Computed values

Formula	Case	Functional	Remark	Share of sites whose stable charge is +1 [%]
O vacancy occupied by a single H atom in amorphous In-Ga-Sn-O (In:Ga:Sn = 4:1:1)	10 electron-trapping sites sampled, Fermi level at the CBM	HSE06 (relaxed in HSE06)	a learned potential made the glass; not checked against measurements	100